Simulation summary

When one triplet O2 molecule in glassy Y2O3 (at one cell's lowest site, centred 2.05 Å from the nearest atom of the undisturbed glass, closest contact O to O 2.58 Å, at rest) is calculated with r²SCAN+rVV10 (remark: a learned potential made the glass; bonds of the glass change; the search can miss sites where the gas takes an electron or reacts; the gas is partly an ion, which semilocal DFT favours), the q_Bader(molecule) is -0.39 e, the on-molecule spin as a fraction of the free-molecule spin (S/S_free) is 0.81, the molecular bond length is 1.261 Å, the maximum displacement magnitude among the glass matrix atoms is 1.23 Å, the strain energy E_strain of the host glass is 0.31 eV and the host distortion energy retained after the gas is removed is 0.19 eV.
When one HCl molecule in standard-density a-SiO2 network prepared by the bond-switch technique (at one cell's lowest site, centred 3.1 Å from the nearest atom of the undisturbed glass, closest contact H to O 1.89 Å, at rest) is calculated with r²SCAN+rVV10 (remark: the glass is a bond-switching model), the q_Bader(molecule) is 0.00 e, the molecular bond length is 1.295 Å, the maximum displacement magnitude among the glass matrix atoms is 0.08 Å and the strain energy E_strain of the host glass is 0.05 eV.